First-principles data

At the r2SCAN+rVV10 level, RbZnScTe3 (Cmcm) shows a volume per atom of 31.7 A^3/atom.